harmonic transition-state theory on RPBE//rev-vdW-DF2 predicts that the bond-breaking step MoOCl$_{4}$* → MoOCl$_{3}$* + chlorine adatom on molybdenum (110) with a preadsorbed C$_{2}$H$_{5}$ density of 3.6 nm⁻² (slab cell with a surface area of 1.12 nm²) (remark: the layer rearranges into a higher form than its reference, and a lower one may exist; may be too fast, as any rise to the separated fragments isn't counted) has a log10(reaction probability per collision from the gas) at 300 °C, site blocking by the layer ignored of 0.0.
LAK on r²SCAN geometries predicts that an O atom (bonded to 1 In and 2 Ga at 1.80 to 2.10 Å) in amorphous mixed oxide of indium, gallium and zinc in the atomic proportions 1:2:1 (defect-free quenched configuration #1) (remark: such values missed their lab check; a learned potential made the glass) has a nuclear quadrupole coupling constant C_Q of ¹⁷O of 3.53 MHz.
r²SCAN+rVV10 predicts that the etch step XeF2(g) → F (on 2 Al) + XeF (on 1 Ru) (XeF2 breaking its Xe-F bond) on unpassivated RuAl(110) surface (1.00 nm² slab cell) (remark: not checked against measurements; r2SCAN+rVV10's magnetism here may be an artefact) has a reaction energy with the separated reactants as the zero of energy of -3.06 eV.
transition-state theory on ωB97M-V//r²SCAN+rVV10 predicts that the reaction O-H* + Hf(NEtMe)4 → O-Hf(NEtMe)3* + HNEtMe (Hf(NEtMe)4 = tetrakis(ethylmethylamido)hafnium) at a full inhibitor layer of aniline (bound by aniline + OH* → C6H6N* + H2O; 4.2 per nm²) on amorphous HfO$_{2}$ with 6.7 OH/nm² (supercell area 1.19 nm², p$_{gas}$ = 10 Pa) (remark: not checked against measurements; a surface atom is drawn up, over an unknown barrier; an unconfirmed saddle; crowded by its periodic images; one patch of a glass that a learned potential made; with estimated vibrations) has an Arrhenius activation energy of the surface reaction starting from the adsorbed state at 250 °C of 2.05 eV and a common logarithm of the forward reaction rate coefficient (per second, from the adsorbed state) at 250 °C of -10.4.
scalar-relativistic MP2 predicts that a pair of neutral H and Te atoms in vacuum (energy: CM frame, scattering: classical, potential: repulsive part, state: lowest found) (remark: not checked against measurements) has an elastic momentum-transfer cross section Q$_{m}$ at 100 eV of 1.20 Å², an elastic momentum-transfer cross section Q$_{m}$ at 300 eV of 0.559 Å², an elastic momentum-transfer cross section Q$_{m}$ at 1000 eV of 0.207 Å² and an elastic momentum-transfer cross section Q$_{m}$ at 3000 eV of 0.0668 Å².
rev-vdW-DF2 gives the band of the O-H stretch of OH bonded to two Al (the lower in wavenumber of 2 such; one mode per cell) at the reacting site after the step O-H* + O-HfCl3* → (O)2HfCl2* + HCl (earlier: HfCl4 binds at O-H and loses Cl as HCl) on hydroxylated α-Al$_{2}$O$_{3}$(0001) slab bearing 15.3 bridging OH per square nanometer of surface (1.4 nm² per periodic cell) (remark: not checked against measurements; the product may have lower forms) an IR intensity per cell with the field normal to the surface of 14 km/mol.
r²SCAN+rVV10 predicts that [AlMe2(OiPr)]2 adsorbed on α-cristobalite SiO2(101) with 4.9 single silanols per nm² (molecularly adsorbed at 0.61 per nm²) has a shortest H-bond distance r(H···O), surface-donated of 1.88 Å, a largest change in Al–O bond distance upon adsorption of 0.048 Å, a largest change in C–O bond distance upon adsorption of 0.022 Å and a largest change in Al–C bond distance upon adsorption of -0.013 Å.
rev-vdW-DF2 gives SiBrI2 adsorbed on Si-terminated hexagonal MoSi2(10-11) (remark: the surface itself rearranges) a shortest adsorbate-surface Si-Si bond length of 2.37 Å, a minimum adsorbate–surface I–Si distance of 2.88 Å, a minimum adsorbate–surface I–Mo distance of 2.91 Å, a Br–Si bond distance in the adsorbate of 2.25 Å and a maximum Si-I bond length within the adsorbate of 2.69 Å.
r2SCAN gives an O atom (bonded to 1 In and 3 Zn at 1.94 to 2.14 Å) in amorphous InGaZnO4 of low density (5.24 g/cm³) (defect-free, quenched sample 6) (remark: such values missed their lab check; a learned potential made the glass) a nuclear quadrupole coupling constant C_Q of ¹⁷O of 2.71 MHz and an asymmetry parameter η of the electric field gradient tensor of 0.43.
HSE06 predicts that P on Se's site in free-standing monolayer 2H-MoSe2 (remark: such sites, shapes and spins missed their lab check) has a net magnetic moment from spin at q = -1 of 0.0 μB, a nearest-neighbor distance of the P atom (to Mo) in the -1 charge state of 2.43 Å and a P Bader charge, charge state -1 of -0.52 e.
ωB97M-V//ωB97X-D3(BJ) predicts that the gas-phase dissociation InH3(OH2)⁻ (in loosely held pieces) → InH2(OH2) + H⁻ (remark: not checked against measurements) has a dissociation energy at 0 K of 2.85 eV.
transition-state theory on r²SCAN+rVV10 (no better than guessing on published processes) predicts that the initial uptake of Hf(NO3)4 with no inhibitor on Cu$_{2}$O(100) (native Cu oxide model, 5.6 bridging OH/nm²) vs. a-SiO$_{2}$ (4.1 OH/nm²) (gas-phase precursor at a pressure of 10 Pa) (remark: this method missed its lab check on sticking probabilities; first steps on ideal surfaces, not a film's selectivity; one patch of a glass that a learned potential made; the slab has a lower form; this approach missed its lab check on selectivity) has a base-10 logarithm of the oxidized-Cu-to-SiO$_{2}$ uptake rate ratio at 250 °C of 2.6 and a base-10 logarithm of the oxidized-Cu-to-SiO$_{2}$ uptake rate ratio at 350 °C of 3.2.
transition-state theory on r²SCAN+rVV10 gives the reaction Si-OH + HCl → Si-Cl + H2O of one molecule with one Si-OH bond in amorphous SiO$_{2}$ with one OH group per six Si atoms (Si$_{36}$O$_{75}$H$_{6}$ model) (single typical site, bond length 1.62 Å, target Si coordination: 4 O, leaving O coordination: 1 H and 1 Si, angle to the bond at O: 122°) (remark: not checked against measurements; the glass is a bond-switching model; leaves out any barrier to the bond's final parting; no tunnelling or back reaction) a log₁₀(k$_{0}$/s⁻¹) at 25 °C, with the zero-point term absorbed into the prefactor k$_{0}$ of 10.4, a log10 rate coefficient (s⁻¹, molecule already at the bond, 400 °C) of 0.8, a log₁₀ of the pseudo-first-order rate constant per bond in s⁻¹, in equilibrium with gas at 1 bar and 400 °C of -3.3, a log₁₀(k$_{0}$/s⁻¹) at 400 °C, with the zero-point term absorbed into the prefactor k$_{0}$ of 10.9, a log10 rate coefficient (s⁻¹, molecule already at the bond, 900 °C) of 5.2 and a log₁₀ of the pseudo-first-order rate constant per bond in s⁻¹, in equilibrium with gas at 1 bar and 900 °C of 0.1.
r2SCAN gives an In atom (bonded to 6 O; 3.35 Å from the defect) at interstitial H (charge +1; as a hydroxyl; nearest metals Zn at 2.4 Å, In at 2.6 Å, Ga at 2.7 Å, In at 3.1 Å and In at 3.1 Å) in amorphous mixed oxide of indium, gallium and zinc in the atomic proportions 3:1:1 (remark: such values missed their lab check, which had only other elements; a learned potential made the glass) a quadrupole coupling constant C_Q of ¹¹⁵In of 178 MHz and an asymmetry parameter η of the electric field gradient tensor of 0.36.
rev-vdW-DF2 predicts that substitutional Pt at the Ni site 1.7 Å below the Ni/Si-terminated NiSi(111) surface (indexed with b < a < c) (remark: this method missed its lab check on pure metals) has an energy to replace one nickel atom with platinum, using solid platinum and ferromagnetic solid nickel as reservoirs of -0.26 eV and a segregation energy E$_{seg}$ with respect to the same type of site at a depth of 4.0 Å (negative if this site is favoured) of -0.10 eV.
r²SCAN+rVV10 gives the reaction As-As + H2O → As-OH + H-As of one molecule with one As-As bond in As$_{2}$Se$_{3}$ glass (at one 2.48 Å bond picked as typical, with the attacked As bonded to 2 Se and 1 As, and the leaving As to 2 Se and 1 As at angles of 87° and 88° to the bond) (remark: not checked against measurements; a learned potential made the glass) an energy of the pre-reaction complex relative to the gas-phase molecule and the bare glass of -0.47 eV.
transition-state theory on RPBE-D3(0) on r²SCAN+rVV10 geometries predicts that one Ar atom on free-standing pristine hexagonal bilayer SiO2 (remark: not checked against measurements; rough, by a factor of ten or more; no tunnelling) has a common logarithm of the passage rate in s⁻¹ through one opening from gas at 1 bar and 25 °C of -18.7 and a common logarithm of the passage rate in s⁻¹ through one opening from gas at 1 bar and 400 °C of -5.0.
B2GP-PLYP-D3(BJ)//ωB97X-D3(BJ) predicts that the gas-phase dissociative ionization e⁻ + Si(tBu)Cl3 → SiCl3⁺ + tBu + 2 e⁻ (remark: not checked against measurements) has a 0 K thermochemical limit for the reaction of 11.47 eV.
HSE06 gives AlN (wurtzite), Ca content 4.17% and Zr content 4.17% of cation sites (zero stress, single Al$_{44}$Ca$_{2}$Zr$_{2}$N$_{48}$ SQS, monodomain state) (remark: not checked against measurements) a second-order elastic constant C11 of 364 GPa, a second-order elastic constant C12 of 141 GPa, a second-order elastic constant C13 of 117 GPa, a second-order elastic constant C33 of 324 GPa and a second-order elastic constant C44 of 111 GPa.
HSE06 on r²SCAN geometries predicts that an In atom (neighbours O at 2.12, 2.12, 2.18 and 2.30 Å; nearest metal Zn at 3.00 Å; 2.17 Å from the defect) with the most spin in its sphere at an O vacancy (charge +1; the missing O was bonded to 1 In and 3 Zn; nearest metals In at 2.2 Å, Zn at 2.4 Å, Zn at 2.5 Å, Zn at 2.6 Å and Zn at 3.3 Å) in amorphous InZnO_x (In/Zn = 1/2) (remark: not checked against measurements; a learned potential made the glass; the structure isn't a minimum in HSE06; it may ionize in a larger cell; this method's Ga and In couplings were 30 to 70% too small in two measured radicals; the isotropic part lacks core polarization; this form is never the stable one in HSE06) has a ¹¹⁵In hyperfine tensor average (A$_{xx}$ + A$_{yy}$ + A$_{zz}$)/3 of 3959 MHz, a ¹¹⁵In hyperfine interaction along the principal axis of weakest coupling of 3869 MHz, an intermediate-magnitude principal value of the ¹¹⁵In hyperfine tensor of 3877 MHz and a largest-magnitude principal value of the ¹¹⁵In hyperfine tensor of 4130 MHz.
HSE06 at r²SCAN's lattice gives Ga on Si's site next to interstitial O in 4H-SiC (space group P63mc) (4H polytype, charge +1, Cs symmetry, local vibrational mode: the 3rd highest of 3, mainly a stretch of Si-O, in a phonon gap) (remark: its lab check passed, but had no case like this) a harmonic frequency ω of 701 1/cm.
r²SCAN+rVV10 predicts that tetragonal (P42/nmc) Hf0.25Zr0.75O2 with Gd on 12.5% of the cation sites and compensating vacancies on 3.12% of the O sites (stress-free, one quasi-random Zr21Hf7Gd4O62 cell) (remark: the tetragonal cell is distorted, and is tetragonal only on average) has a mean net Bader charge of Gd of 2.22 e, a mean net Bader charge of Zr of 2.69 e, a mean net Bader charge of Hf of 2.73 e and a mean net Bader charge of O of -1.36 e.
HSE06 gives the vacancy–magnesium complex (V$_\text{In}$–Mg$_\text{In}$) in c-In$_{2}$O$_{3}$ (charge 0, spin 1, on the In site with 6 O at a mean 2.18 Å and the In site with 6 O at a mean 2.19 Å, about C1 symmetry) a combined contribution of all indium atoms to the net spin magnetisation of 0.00 electrons, a combined contribution of all magnesium atoms to the net spin magnetisation of 0.00 electrons and a combined contribution of all oxygen atoms to the net spin magnetisation of 2.00 electrons.
ωB97M-V//ωB97X-D3(BJ) predicts that gaseous InMe(OCH2CF3) (name: methyl(2,2,2-trifluoroethoxo)indium) (remark: not checked against measurements) has an adiabatic ionization energy (AIE) of 6.54 eV.